DFT results

AlBAs2, 2D slab / DFT-HSE06 / ionisation energy: 5.48 eV
ZrSSe, 2D slab / rSCAN (remark: doubtful) / ionisation energy: 6.24 eV
Mg2H2O3, 2D slab, +1.5% biaxial strain in its plane / DFT-PBE / ionisation energy: 3.89 eV
WSSe, 2D slab, +2% biaxial strain in its plane / DFT-HSE06 (remark: doubtful) / ionisation energy: 6.14 eV
GaTe, 2D slab, +1.5% uniaxial strain along a shortest lattice vector / rSCAN / ionisation energy: 5.58 eV
SnSSe, 2D slab, +1.5% uniaxial strain in its plane, at right angles to a shortest lattice vector, other dimensions held / vdW-DF2 (remark: doubtful) / ionisation energy: 6.90 eV
SbNbC2, 2D slab, on the lattice of SbVC2 / HSEsol (remark: doubtful) / ionisation energy: 6.59 eV
WMoS4, sheet / DFT-PBEsol / ionisation energy: 5.88 eV
Bi2S3, 2D slab, -1% biaxial strain in its plane / SCAN / ionisation energy: 6.12 eV
BSb, 2D slab / DFT-HSE06 / ionisation energy: 4.75 eV
HfS2, 2D slab / HSEsol / ionisation energy: 7.03 eV
GeS2, 2D slab / DFT-r2SCAN / ionisation energy: 5.94 eV
ordered MoS1.5Se0.5, 2D slab, +0.75% uniaxial strain along a shortest lattice vector / HSE06@PBE (remark: doubtful) / ionisation energy: 5.72 eV
BiPSeTe2, sheet / DFT-PBE (remark: doubtful) / ionisation energy: 5.05 eV
As2Se3, sheet / TPSS / ionisation energy: 5.15 eV
ordered SnS0.5Se1.5, 2D slab / RPBE (remark: doubtful) / ionisation energy: 6.05 eV
ScBiTa2O4S4, 2D slab / DFT-PBEsol (remark: doubtful) / ionisation energy: 5.44 eV
HgSnS2, sheet / DFT (LDA) (remark: doubtful) / ionisation energy: 5.07 eV
ScSbSeTe2, 2D slab / DFT-PBEsol (remark: doubtful) / ionisation energy: 5.82 eV
SnBiSbTe4, 2D slab, +3% uniaxial strain in its plane, at right angles to a shortest lattice vector / DFT (LDA) / ionisation energy: 5.30 eV
HfSeTe, 2D slab / DFT-PBEsol (remark: doubtful) / ionisation energy: 5.44 eV
Sb4Ga2Se6Te3, sheet / PBE+D3 (remark: doubtful) / ionisation energy: 4.67 eV
WMoS2Te2, 2D slab, +2.4% biaxial strain in its plane / rev-vdW-DF2 / ionisation energy: 5.17 eV
GeSb2SeTe3, sheet / PW91 (remark: doubtful) / ionisation energy: 5.15 eV